Calculated properties

* In₂AlGaS₆ (space group Cm): MACE-MPA-0+D3(BJ) (machine-learned potential) volume 21 Å3/atom
* HgSnSb2Te5 (space group P3m1), on the lattice of HgGeSb2Te5: PW91 calculated band gap E_g 0.0 eV